r²SCAN run on triclinic LiAg4F7 [P1, No. 1] finished: effective mass of holes at an angle of 24° to [1−10] = 14 m_e, effective mass of holes at an angle of 7° to [110] = 18 m_e
r²SCAN run on tetragonal MgPt4Ge2 [P4_2/mnm, No. 136] finished: hyperbolic window width = 0.00 eV, mean interband ε″ (800–2500 nm) = 35